Simulation summary

formula; symmetry; case; method; remark; result
CoSi2; Fm-3m; CaF2 structure, [100] tensile test at a constant negative hydrostatic pressure of magnitude 2 GPa, other stresses relaxed, stress and strain zeroed at that pressure; DFT (r2SCAN); "run without spin, though a magnetic state lies lower at the highest stress; past the first instability in r2SCAN"; "enthalpy change ΔH at a tensile strain of 60% 1044.3 meV/atom; enthalpy change ΔH at a tensile strain of 62.5% 1108.2 meV/atom; enthalpy change ΔH at a tensile strain of 65% 1171.4 meV/atom"
TaN; P-6m2; WC-type structure, under a constant hydrostatic pressure of 4 GPa, in tension along [0001], other stresses relaxed, stress and strain counted from the hydrostatic state; DFT (r2SCAN); -; enthalpy change ΔH at a tensile strain of 15% 490.3 meV/atom
Si; Fd-3m; under a constant hydrostatic pressure of 4 GPa, in shear on (111) along [11-2], other stresses relaxed, stress and strain counted from the hydrostatic state; DFT (r2SCAN); -; strain enthalpy at 42% shear strain 347.3 meV/atom
WSi2; I4/mmm; C11b structure, under a constant hydrostatic pressure of 8 GPa, in shear on (110) along [1-11], other stresses relaxed, stress and strain counted from the hydrostatic state; DFT (r2SCAN); -; "strain enthalpy at 1.4% shear strain 1.8 meV/atom; strain enthalpy at 3.5% shear strain 10.9 meV/atom; strain enthalpy at 7% shear strain 43.1 meV/atom; strain enthalpy at 10.5% shear strain 94.8 meV/atom; strain enthalpy at 14% shear strain 162.8 meV/atom; strain enthalpy at 17.5% shear strain 243.6 meV/atom"
Ta; Im-3m; uniaxial tension along [111] superimposed on a constant hydrostatic pressure of 8 GPa, other stress components relaxed, stress and strain relative to the hydrostatic state; DFT (r2SCAN); -; "enthalpy change ΔH at a tensile strain of 1% 1.2 meV/atom; enthalpy change ΔH at a tensile strain of 2.5% 7.3 meV/atom; enthalpy change ΔH at a tensile strain of 5% 28.4 meV/atom; enthalpy change ΔH at a tensile strain of 7.5% 59.6 meV/atom; enthalpy change ΔH at a tensile strain of 8.8% 76.7 meV/atom; enthalpy change ΔH at a tensile strain of 10% 93.7 meV/atom"
Mo; Im-3m; uniaxial tension along [100] superimposed on a constant hydrostatic pressure of 8 GPa, other stress components relaxed, stress and strain relative to the hydrostatic state; DFT (r2SCAN); -; "enthalpy change ΔH at a tensile strain of 1% 2.0 meV/atom; enthalpy change ΔH at a tensile strain of 2.5% 12.3 meV/atom; enthalpy change ΔH at a tensile strain of 5% 47.1 meV/atom; enthalpy change ΔH at a tensile strain of 7.5% 100.1 meV/atom; enthalpy change ΔH at a tensile strain of 10% 166.3 meV/atom; enthalpy change ΔH at a tensile strain of 12.5% 239.9 meV/atom"
InP; F-43m; uniaxial tension along [111] superimposed on a constant hydrostatic tensile stress of 2 GPa, other stress components relaxed, stress and strain relative to the hydrostatic state; DFT (r2SCAN); -; "enthalpy change ΔH at a tensile strain of 15% 157.2 meV/atom; enthalpy change ΔH at a tensile strain of 16.2% 177.5 meV/atom; enthalpy change ΔH at a tensile strain of 17.5% 197.0 meV/atom"
Al; Fm-3m; [11-2] shear on (111) at fixed hydrostatic p = 4 GPa, other σij relaxed, σ and ε taken with respect to the unsheared state at p; DFT (r2SCAN); past the first instability in r2SCAN; "strain enthalpy at 17.5% shear strain 51.9 meV/atom; strain enthalpy at 21% shear strain 67.5 meV/atom; strain enthalpy at 24.5% shear strain 82.1 meV/atom"
C; Fd-3m; uniaxial tension along [100] superimposed on a constant hydrostatic pressure of 4 GPa, other stress components relaxed, stress and strain relative to the hydrostatic state; DFT (r2SCAN); -; enthalpy change ΔH at a tensile strain of 30% 1346.1 meV/atom
TiN; Fm-3m; [1-10] shear on (110) at fixed hydrostatic p = 8 GPa, other σij relaxed, σ and ε taken with respect to the unsheared state at p; DFT (r2SCAN); -; "strain enthalpy at 1.4% shear strain 1.6 meV/atom; strain enthalpy at 3.5% shear strain 9.8 meV/atom; strain enthalpy at 7% shear strain 38.1 meV/atom; strain enthalpy at 10.5% shear strain 83.2 meV/atom"
GaAs; F-43m; uniaxial tension along [100] superimposed on a constant hydrostatic tensile stress of 2 GPa, other stress components relaxed, stress and strain relative to the hydrostatic state; DFT (r2SCAN); -; "enthalpy change ΔH at a tensile strain of 1% 0.6 meV/atom; enthalpy change ΔH at a tensile strain of 2.5% 3.9 meV/atom; enthalpy change ΔH at a tensile strain of 5% 15.6 meV/atom; enthalpy change ΔH at a tensile strain of 7.5% 35.1 meV/atom; enthalpy change ΔH at a tensile strain of 10% 62.2 meV/atom; enthalpy change ΔH at a tensile strain of 12.5% 96.7 meV/atom"
Cu; Fm-3m; uniaxial tension along [100] superimposed on a constant hydrostatic tensile stress of 2 GPa, other stress components relaxed, stress and strain relative to the hydrostatic state; DFT (r2SCAN); past the first instability in r2SCAN; "enthalpy change ΔH at a tensile strain of 25.6% 211.6 meV/atom; enthalpy change ΔH at a tensile strain of 26.2% 221.1 meV/atom; enthalpy change ΔH at a tensile strain of 27.5% 240.2 meV/atom; enthalpy change ΔH at a tensile strain of 30% 279.5 meV/atom; enthalpy change ΔH at a tensile strain of 32.5% 319.8 meV/atom; enthalpy change ΔH at a tensile strain of 35% 360.5 meV/atom"